Computed values

According to DFT-HSE06, YHf2N3 (I4/mmm) has an enthalpy of formation of -1.8 eV/atom.
At the AM05 level, PbMg3SeTe3 (Pmm2) shows an enthalpy of formation of -0.7 eV/atom.
According to DFT (LDA), Ba1 O1 Sn1 Sr2 (P4/mmm) has an enthalpy of formation of -1.6 eV/atom.
According to DFT-HSE06, ordered Sc0.2In0.6Al0.2N (R3m) has an enthalpy of formation of -0.5 eV/atom.
At the rSCAN level, BaPtAs (P-6m2) shows an enthalpy of formation of -1.1 eV/atom.
According to DFT (LDA), Bi1 Ga1 O4 (Cmmm) has an enthalpy of formation of -1.5 eV/atom.
At the DFT-HSE06 level, Cd1 Na2 Se1 Si1 Te3 (Cm) shows an enthalpy of formation of -0.6 eV/atom.
At the optPBE-vdW level, Ge1 Ni1 Sn1 (F-43m) shows an enthalpy of formation of -0.1 eV/atom.
At the DFT-PBEsol level, Al1 O6 Sc1 Y2 (C2/m) shows an enthalpy of formation of -3.5 eV/atom.
According to optB88-vdW, Mo1 Rh1 Ta1 W1 (P4mm) has an enthalpy of formation of -0.1 eV/atom.
At the r²SCAN+rVV10 level, Pb4Hg2Se4TeS (Cm) shows an enthalpy of formation of -0.4 eV/atom.
According to DFT-r2SCAN, C3 Cr1 Mo1 W1 (P-6) has an enthalpy of formation of -0.1 eV/atom.